{"formula": "Rh(Me-amd)(CO)2/O2/NH3 thermal ALD process for Rh on Rh(111)", "case": "doses: 10 Pa for 2 s then 100 Pa for 10 s then 100 Pa for 10 s, with 5 s purges, Me-amd: N,N'-dimethylacetamidinate", "xc": "a mean-field microkinetic model on rev-vdW-DF2 (worse than guessing on published processes)", "remark": "this model missed its lab check; the model has no sink for the precursor's carbon, so any that stays limits growth; rests on which adsorbates are assumed to crowd each other; the precursor may go on decomposing, so the real window may end far lower; the film may be impure; near this end, growth that counts as self-limited may still rise with the dose; near this end, the cycles swing, perhaps falsely, and their mean is taken", "lowest temperature of the ALD window (scanned from 50 to 400 °C) [°C]": 300}
{"formula": "thermal ALD of Ru on Ru(0001) from Ru(CH2CHCH2)2(cod), then O3, then H2", "case": "doses: 10 Pa for 2 s then 100 Pa for 10 s then 100 Pa for 10 s, with 5 s purges, cod: 1,5-cyclooctadiene", "xc": "a mean-field microkinetic model on optB88-vdW//rev-vdW-DF2 (worse than guessing on published processes)", "remark": "this model missed its lab check; the model has no sink for the precursor's carbon, so any that stays limits growth; the window has gaps", "lowest temperature of the ALD window (scanned from 50 to 400 °C) [°C]": 200}
{"formula": "thermal ALD cycle Mo(C6H6)2 → purge → SiH4 → purge → H2 → purge for MoSi2 on Si-terminated MoSi2(112) of the tetragonal phase", "case": "doses: 10 Pa for 2 s then 100 Pa for 10 s then 100 Pa for 10 s, with 5 s purges", "xc": "a mean-field microkinetic model on optB88-vdW//rev-vdW-DF2 (worse than guessing on published processes)", "remark": "this model missed its lab check; the model has no sink for the precursor's carbon, so any that stays limits growth; saturation is unsure, as dense layers rebuild the surface", "lowest temperature of the ALD window (scanned from 50 to 400 °C) [°C]": 375}
{"formula": "two-step (AB) thermal ALD of Ir on single-crystal Ir(111), A = IrCl3, B = HCOOH", "case": "doses: 10 Pa for 2 s then 100 Pa for 10 s, with 5 s purges", "xc": "a mean-field microkinetic model on rev-vdW-DF2 (worse than guessing on published processes)", "remark": "this model missed its lab check; near this end, growth may be false, as a reactant would probably just condense", "lowest temperature of the ALD window (scanned from 50 to 400 °C) [°C]": 150, "highest temperature of the ALD window (scanned from 50 to 400 °C) [°C]": 225}
{"formula": "thermal atomic layer deposition of molybdenum on Mo(321) from Mo(η3-allyl)Cp(CO)2 with H2O as the co-reactant", "case": "doses: 10 Pa for 2 s then 100 Pa for 10 s, with 5 s purges", "xc": "a mean-field microkinetic model on rev-vdW-DF2 (worse than guessing on published processes)", "remark": "this model missed its lab check; every site acts as a step edge in the model; the precursor already loosens a ligand as it lands; the model has no sink for the precursor's carbon, so any that stays limits growth; saturation is unsure, as dense layers rebuild the surface; rests on which adsorbates are assumed to crowd each other; the precursor may go on decomposing, so the real window may end far lower; the film may be impure", "lowest temperature of the ALD window (scanned from 50 to 400 °C) [°C]": 325}
{"formula": "thermal ALD of RhSi on Si-terminated MnP-type RhSi(011) (axes b < a < c) from Rh(acac)(CO)2, then SiH2Cl2", "case": "doses: 10 Pa for 2 s then 100 Pa for 10 s, with 5 s purges, acac: acetylacetonate", "xc": "a mean-field microkinetic model on rev-vdW-DF2 (worse than guessing on published processes)", "remark": "this model missed its lab check; growth from the precursor alone may be false; the precursor already loosens a ligand as it lands; the model has no sink for the precursor's carbon, so any that stays limits growth; some by-products' volatility is assumed; rests on which adsorbates are assumed to crowd each other; the precursor may go on decomposing, so the real window may end far lower; the film may be impure; near this end, the cycles swing, perhaps falsely, and their mean is taken", "lowest temperature of the ALD window (scanned from 50 to 400 °C) [°C]": 375}
{"formula": "thermal ALD of RhAl on Al/Rh-terminated RhAl(110) from [RhCl(CO)2]2, then Al(CH3)3, then H2", "case": "doses: 10 Pa for 2 s then 100 Pa for 10 s then 100 Pa for 10 s, with 5 s purges", "xc": "a mean-field microkinetic model on rev-vdW-DF2 (worse than guessing on published processes)", "remark": "this model missed its lab check; growth from the precursor alone may be false; the model has no sink for the precursor's carbon, so any that stays limits growth; the film may be impure", "lowest temperature of the ALD window (scanned from 50 to 400 °C) [°C]": 275}
{"formula": "thermal ALD of Ni2Si on Ni-terminated δ-Ni2Si(100) (axes b < a < c) from NiCp2, then SiCl4, then H2", "case": "doses: 10 Pa for 2 s then 100 Pa for 10 s then 100 Pa for 10 s, with 5 s purges", "xc": "a mean-field microkinetic model on r²SCAN+rVV10//rev-vdW-DF2 (worse than guessing on published processes)", "remark": "this model missed its lab check; the model has no sink for the precursor's carbon, so any that stays limits growth", "lowest temperature of the ALD window (scanned from 50 to 400 °C) [°C]": 150}
{"formula": "thermal ALD recipe for NiSi2 that doses cyclopentadienyl allyl nickel and then Si3H8 onto the Si-terminated NiSi2(111) substrate", "case": "doses: 10 Pa for 2 s then 100 Pa for 10 s, with 5 s purges", "xc": "a mean-field microkinetic model on r²SCAN+rVV10//rev-vdW-DF2 (worse than guessing on published processes)", "remark": "this model missed its lab check; growth from the precursor alone may be false; the model has no sink for the precursor's carbon, so any that stays limits growth; a dose's limit may be the assumed depth at some temperatures", "lowest temperature of the ALD window (scanned from 50 to 400 °C) [°C]": 175}
{"formula": "AB-type thermal ALD of IrSi (A = IrCl3, B = Si2H6) on Si-terminated IrSi(011) (cell axes b < a < c)", "case": "doses: 10 Pa for 2 s then 100 Pa for 10 s, with 5 s purges", "xc": "a mean-field microkinetic model on rev-vdW-DF2 (worse than guessing on published processes)", "remark": "this model missed its lab check; growth from the precursor alone may be false; some by-products' volatility is assumed; saturation is unsure, as dense layers rebuild the surface; rests on which adsorbates are assumed to crowd each other; near this end, growth may be false, as a reactant would probably just condense", "lowest temperature of the ALD window (scanned from 50 to 400 °C) [°C]": 125, "highest temperature of the ALD window (scanned from 50 to 400 °C) [°C]": 125}